Computed values

compound & symmetry & functional & bulk modulus K [GPa] \\
\hline
Sc2Ni4Cu2Ga5 & Pm-3, no. 200 & r2SCAN & 137 \\
CoNi2B2 & Pnnm & r2SCAN & 264 \\
Pd7Se4 & P21212 & r2SCAN & 120 \\
Lu12Mo4Fe18CoAl & P-3m1 & r2SCAN & 108 \\
CuFe2GeC2O4F12 & P-1 & r2SCAN+rVV10 & 21 \\
Rb2ScInF6 & Fm-3m, no. 225 & r2SCAN & 39 \\
La3V4O12 & P21/m, no. 11 & r2SCAN & 191 \\
Ni3O4 & Cmmm, no. 65 & r2SCAN & 168 \\
Ni3Pd2 & R-3m, no. 166 & PBEsol & 212 \\
CuFeF6 & R32, no. 155 & r2SCAN+U & 35 \\
NiIrO4 & Cmmm & r2SCAN+U & 191 \\
Mg6CoRu3 & R32, no. 155 & r2SCAN & 98 \\
AlVO3 & P-1 & r2SCAN+U & 189 \\
CoFe2GeTe2 & R3m, no. 160 & r2SCAN & 38 \\
GaGeAs2 & Cm, no. 8 & r2SCAN & 47 \\
Fe3Pt & Fm-3m & r2SCAN & 199 \\
PaFe2 & P63/mmc, no. 194 & r2SCAN & 116 \\
Ti4Co2Pd3Sn4 & P42/nmc, no. 137 & r2SCAN & 137 \\
NbMo2Mn2C & P41212, no. 92 & r2SCAN & 196 \\
FePtBe2 & I4/mmm, no. 139 & r2SCAN & 181 \\
Cs2CoBr4 & Pnma, no. 62 & r2SCAN+rVV10 & 15 \\
Gd3In5O12 & P-3m1, no. 164 & r2SCAN & 155 \\
HfWO4 & Pmc21, no. 26 & r2SCAN+U & 200 \\
Lu2RuB6 & Pbam, no. 55 & r2SCAN & 219 \\
MgBeSe2 & I-42d & r2SCAN & 63 \\
ordered HfTe0.5Se0.5 & P-6m2, no. 187 & r2SCAN & 121 \\
Ta3BC2 & I41/amd, no. 141 & r2SCAN & 318 \\
Nb2Mn3Al & P63/mmc, no. 194 & r2SCAN+rVV10 & 119 \\
YPtGe & Pnma & r2SCAN & 131 \\
NaIn2Bi & Cmcm, no. 63 & r2SCAN+rVV10 & 28 \\
SrOs2O6 & P-31m, no. 162 & r2SCAN & 105 \\
Na7In2IO10 & C2/m, no. 12 & r2SCAN & 76 \\